Computed values

At the HSE06 + SOC level, In0.1875Al0.75Ga0.0625As0.375P0.625/In0.5Ga0.5As0.8125P0.1875 on GaAs(001) shows an electron barrier from the first layer into the second of -0.274 eV, a hole barrier from the first layer into the second of -0.746 eV, a computed first layer's gap of 2.00 eV and a computed second layer's gap of 0.976 eV.
At the HSE06 + SOC level, Si0.875Sn0.125/Si0.5625Ge0.4375 on Si(110) shows an electron barrier from the first layer into the second of 0.322 eV, a hole barrier from the first layer into the second of 0.0603 eV, a computed first layer's gap of 0.370 eV and a computed second layer's gap of 0.752 eV.
According to HSE06 + SOC, the junction between Ge0.28125Si0.71875 and Si, strained to Si (110) has an electron barrier from the first layer into the second of -0.0611 eV, a hole barrier from the first layer into the second of 0.308 eV, a computed first layer's gap of 0.876 eV and a computed second layer's gap of 1.12 eV.
According to HSE06 + SOC, the junction between GaN and AlN, strained to Al0.1875Ga0.8125N (0001) has an electron barrier from the first layer into the second of 1.36 eV, a computed first layer's gap of 3.25 eV and a computed second layer's gap of 5.18 eV. In the lab, the interface of GaN with AlN shows a conduction band offset of 2.1 eV (AlN's edge is the higher).